Simulation summary

Ag₂GeSiSr (space group I4mm), (100) facet, 4.4 Å thick film; r2SCAN+rVV10; DOS within ~0.2 eV of EF 0.596 states/eV per atom
Al₂Te₄Zn (space group P4̄2m), Ni substituting for Al (Ni(Al)), sublattice concentration 1/8; PBEsol+SOC (remark: doubtful: the moment doesn't fit the electron count, so bands are partly filled on this k-mesh); calculated largest energy gap near the Fermi level 0.859 eV; calculated E_gap (HOMO-LUMO) 0.000 eV
CoFe₃Li₄O₈ (space group C2/m), neutral Li antisite on the Fe site (Li(Fe)) (site 2 of 2), calculated in a cell of 32 atoms; r2SCAN+rVV10; DOS within ~0.4 eV of EF 0.261 states/eV per atom; spin polarisation of the electronic states near the Fermi level 80.09 %; net spin magnetization integrated over the cell 23 Bohr magnetons; max. atomic spin moment ms 3.780 Bohr magnetons
Pb₅Sn₃Te₈ (space group Cmmm), neutral Sn-site vacancy (V(Sn)) (site 2 of 2), calculated in a cell of 32 atoms; r2SCAN; average outward relaxation of the first-neighbor shell around the defect 0.079 angstrom; greatest distance moved by any host atom 0.206 angstrom
BiSb2GaTe6 (space group P1); HSE06; calculated minimum direct band gap 1.003 eV
BiO₄Y (space group C2/c), (010) facet, 11.0 Å thick film; PBEsol; surface formation energy 1.4 J/m^2
Cr₂N₅Zr₃ (space group C2/m), (100) facet, 8.8 Å thick film; r2SCAN; surface formation energy 1.8 J/m^2
PtNi5Al6 (space group P4/mmm); r2SCAN; length of lattice vector a 2.876 angstrom; lattice parameter c 17.68 angstrom
MgSc5Ni4 (space group P4/mmm), (101) surface, 12.4 Å film; r2SCAN; DOS within ~0.2 eV of EF 0.785 states/eV per atom
Cr2FeGaN (space group P4/mmm); HLE17; DOS within ~0.4 eV of EF 0.715 states/eV per atom; spin polarisation of the electronic states near the Fermi level -18.28 %; max. atomic spin moment ms 3.565 Bohr magnetons
AgSnY₂ (space group P4/mmm), Pt substituting for Ag (Pt(Ag)), dopant: Pt, 25%; optB88-vdW; DOS within ~0.4 eV of EF 0.731 states/eV per atom
inverse perovskite Ba₃OPb; r2SCAN; B0 39 GPa
As₅Co₃La₃Ni₃P (space group P2), distant dopant pair; HSE06 (remark: doubtful: it includes the strain energy of another functional's geometry); defect pairing energy (negative when pairing is favourable) 0.222 eV
ordered Cd₀.₂Hg₀.₈Te (space group Imm2); PBEsol; Voigt–Reuss–Hill shear modulus 14.15 GPa; VRH-averaged elastic modulus E 38.16 GPa; Poisson's ratio νH in the Hill approximation 0.348; longitudinal sound speed in the polycrystalline material 2.848 km/s; transverse elastic wave velocity in the polycrystal 1.375 km/s; ΘD (elastic) 141.4 K; vs observed: Cd0.2Hg0.8Te (alloy, F-43m): Young's modulus 48.1 GPa (single crystal, (111) face, Bridgman-grown)
F₆Fr₃Ir (space group Fm3̄m); PBEsol; lowest Γ-point phonon frequency excluding acoustic modes (imaginary reported as negative) -52.69 cm^-1
Al₈In (space group I4/mmm); SevenNet-0 (machine-learned potential); volume per atom 18 Å³ per atom
AgCo (space group P3̄m1); PET-OMat-S (machine-learned potential); B0 123 GPa
S₂Sc₄Se (space group R3̄m), neutral S-site vacancy (V(S)), 28-site supercell, all Δμ = 0 relative to the elemental phases; HSE06 (remark: doubtful: it includes the strain energy of another functional's geometry); formation energy E_f 4.5 eV
IrPt2 (space group P-3m1), (10-10) surface, 7.2 Å film; LDA; E_vac − EF 5.9 eV
AgAuMg₃RhY₃ (space group P6̄); r2SCAN; length of lattice vector a 7.582 angstrom; lattice parameter c 4.032 angstrom; mass per unit volume 6.183 g/cm^3; average nearest-neighbor distance 2.849 angstrom; mean nearest-neighbour (NN) distance of gold for a coordination number of 6 2.757 angstrom
Lu₂Ni₂Sn (space group P4/mbm); MS0 (remark: doubtful: it includes the strain energy of another functional's geometry); enthalpy of formation -0.6 eV/atom
GaSi₃Sr₄ (space group Pmm2), Ge substituting for Si (Ge(Si)) (site 1 of 3), sublattice concentration 1/12; AM05 (remark: doubtful: it includes the strain energy of another functional's geometry); substitutional energy -0.3 eV
BC₃Ca₄Ru₄ (space group I4mm); LDA (remark: doubtful: it includes the strain energy of another functional's geometry); mixing energy relative to CaRuB and CaRuC in the P4/nmm structure -11.14 meV per atom
Ac₂Br₂Si (space group P3̄m1), 2D sheet, 2-layer; r2SCAN+D3(BJ)-ATM; energy of cleavage 0.2 J/m^2